Calculated properties

With LAK on r²SCAN geometries, we obtain for an O atom (bonded to 2 Ga and 1 Zn; 2.98 Å from the defect) at an O vacancy (charge 0; the missing O was bonded to 2 In and 1 Ga; nearest metals Ga at 1.4 Å, In at 1.7 Å, In at 2.3 Å, Ga at 3.3 Å and Zn at 3.8 Å) in amorphous InGaZnO4 of low density (4.75 g/cm³) (remark: such values missed their lab check; a learned potential made the glass) a C_Q (e²qQ/h) of ¹⁷O of 5.11 MHz.